| Formula | Symmetry | Case | Method | Remark | Result |
|---|---|---|---|---|---|
| iridium(IV) oxide (IrO$_2$) | P4$_2$/mnm | copper diffusing by the vacancy mechanism, occupying the Ir lattice site, associated with a missing Ir atom | RPBE on r²SCAN geometries | not checked against measurements; a structure wasn't relaxed in its final electronic state; activation energies built on it missed their lab check | migration barrier (along [001]) 4.00 eV; upper bound on the migration barrier (in all three dimensions) 4.08 eV; top of the highest hop in which the guest moves (above the lowest guest-vacancy pair) 1.69 eV |
| Σ29 (423)[11-2] symmetric tilt grain boundary in CsCl-type IrAl | - | - | DFT-PBEsol | not checked against measurements | work of separation 3.58 J/m² |